Calculated properties

Crystal	Space group	Theory	Shear elastic modulus [GPa]	Young's modulus [GPa]
LaBiMgSiO6	R3	r²SCAN	88	222
Ni2Te	P63/mmc	r²SCAN	28	79
YWB4	Pbam	r²SCAN	206	475
Mg2Zr3N5	I4/mmm	r²SCAN+rVV10	166	400
PaB4	P4/mbm	r²SCAN	208	477
BaPdP2O7	Pnma	r²SCAN+rVV10	23	58
AlSiCN	P3m1	PBEsol	142	348
NaBi2	Cmmm	r²SCAN+rVV10	12	32
WBSe3	R-3m	r²SCAN+rVV10	39	94
Ca4FeAl5Si6O24(OH)2	Pm	r²SCAN+U	68	173
VO2F	P21/c	r²SCAN	22	46
GaAlH4S2BrCl5	P1	r²SCAN+rVV10	6	15
ZrSnSi2Se6	Pc	r²SCAN+rVV10	19	49
ScTi2B2N2	R-3m	r²SCAN	218	510
NbMoN	P4/nmm	r²SCAN	172	435
NiAs2O4	P42/mbc	r²SCAN+U	31	81